Calculated properties

VCaSb<sub>2</sub>O<sub>8</sub> (No. 65) was studied in r2SCAN+U, where its mean spins with what they induce (V) equals 1 μB.

InRhMg<sub>6</sub> (No. 166) was studied in r2SCAN meta-GGA, where its bulk modulus equals 58 GPa.